Calculated properties

At the r²SCAN+rVV10 level, a Mn dopant on a Mg site in Cu2Mg (P6_3/mmc) (sublattice concentration 1/12) shows a substitution energy E_sub of 0.3 eV.

According to HSE06, the (110) surface of HgGeSe (Pmn21) (6.6 Å film) has a VBM depth below vacuum of 4.8 eV.

According to r2SCAN, PdNb2 (Fmmm) has a near-Fermi-level density of states (DOS, window half-width ≈ 0.2 eV) of 0.686 states/eV per atom and a mean Fermi speed of 5.263 10⁵ m/s.

At the r²SCAN+rVV10 level, FePd8 (I4/mmm) shows a magnetization M of 0.7 μB per atom.

At the PET-MAD-S 1.6 (machine-learned potential) level, a neutral Se vacancy (next to 1 Cd, 2 Pb and 3 Sn) in PbCdSn2Se4 (P-1) (32-atom cell, from the pure elements) shows an E_f of 2.1 eV.

At the HSE12s level, Cr2ScTe4 (0 0 1) (C2/m) (12.2 Å thin film) shows a calculated energy band gap of 0.0 eV.

At the PBEsol level, PuSi (0 0 1) (Pnma) (8.4 Å thin film) shows a mean nearest-neighbour distance of 2.659 angstrom, a slab thickness between the outermost nuclei of 6.938 angstrom and a minimum interatomic distance of 2.390 angstrom.

According to r²SCAN+rVV10, Ga substituting for Pt in PtBr2I2 (C2/m) (1 in 5) has a calculated largest energy gap near the Fermi level of 0.678 eV and a calculated E_LUMO − E_HOMO of 0.000 eV.

At the optPBE-vdW level, neutral In on the Ga site in Ga2In3Ba3 (P6_3/mmc) (supercell of 32 atoms) shows a near-Fermi-level density of states (DOS, window half-width ≈ 0.4 eV) of 0.550 states/eV per atom.

According to rev-vdW-DF2, a neutral Ti vacancy (site 1 of 2) in Mo2Ti2SSe7 (P3m1) (36-atom host supercell, chemical potentials taken from the elemental phases) (remark: doubtful: the cells may differ in a second way, such as a distortion that only some of them made, so their differences needn't come from the stated change) has an E_f of 4.3 eV.

According to HSE06, a Sn dopant on a Ga site (site 1 of 3) in Ga4Pd3IrCa2 (C222) (sublattice concentration 1/12) has a substitution energy E_sub of 0.3 eV.

According to HSE06, a P dopant on a N site in ZnTi2N (P6_3/mmc) (sublattice concentration 1/8) has a near-Fermi-level density of states (DOS, window half-width ≈ 0.4 eV) of 0.370 states/eV per atom.

At the r²SCAN+rVV10 level, an Al dopant on a Zn site in ZnSr3N (R-3m) (sublattice concentration 1/7) shows a near-Fermi-level density of states (DOS, window half-width ≈ 0.4 eV) of 0.718 states/eV per atom.

According to LDA, the (100) surface of MgMnGe (P4/nmm) (9.6 Å film) (remark: doubtful: it includes the strain energy of another functional's geometry) has a surface energy σ of 1.7 J/m2.

At the HSE06 level, InPdBa (10-10) (P-62m) (20.1 Å thin film) shows an E_vac − EF of 2.0 eV.

According to r2SCAN, a Ge dopant on an As site (next to 4 Al) in Al3GaN2As2 (P3m1) (sublattice concentration 1/8) has a lattice parameter a of 3.533 angstrom, a c of 11.98 angstrom, a mean dopant-site bond length (CN = 4) of 2.395 angstrom and a relative change in volume per atom of -0.317 %.